{"formula": "Si2CGe", "sg": "R3m", "case": "neutral Ge-on-Si antisite (4-fold site), 28-atom cell, from the pure elements", "xc": "DFT (LDA)", "formation energy [eV]": 0.54}
{"formula": "Ga2AlPAs2", "sg": "I-4m2", "case": "neutral Ga vacancy, under +2% of biaxial strain in the (001) plane (on the ordered crystal's own axes), 30-atom cell, from the pure elements", "xc": "RPBE", "remark": "doubtful: it includes the strain energy of another functional's geometry", "formation energy [eV]": 3.81}
{"formula": "Cd2Sb2O7", "sg": "Fd-3m", "case": "neutral O vacancy (4-fold site), 44-atom cell, from the pure elements", "xc": "PBEsol+D3(BJ)", "remark": "doubtful: it includes the strain energy of another functional's geometry", "formation energy [eV]": 3.31}
{"formula": "Zn4S2SeTe", "sg": "Pm", "case": "neutral S-on-Se antisite, 32-atom cell, from the pure elements", "xc": "SevenNet-l3i5 (machine-learned potential)", "formation energy [eV]": -0.06}